triclinic PbSnGeCSi₈ [P1] by AM05 (remark: doubtful: it includes the strain energy of another functional's geometry) -> energy of formation 0.2 eV per atom
monoclinic Zn₂HgBeMg₂S₆ [C2] by PBEsol -> energy of formation -0.9 eV per atom
orthorhombic Hf₃SeS₂ [Cmcm] by HSE06 -> energy of formation -1.4 eV per atom
monoclinic BiNa₂SbSe₄ [P2/m] by r2SCAN -> energy of formation -0.8 eV per atom